DFT results

Calculations on a hydrogen–nitrogen defect pair (H_{i}–N_{i}) in GaN (defect charge 0, C1 point symmetry) with PBEsol at r2SCAN's lattice yield a H-N bond distance at the defect site of 1.043 Å, a H...N separation between the hydrogen of the defect and the closest acceptor it points towards of 2.072 Å and a N-N bond distance at the defect site of 1.431 Å.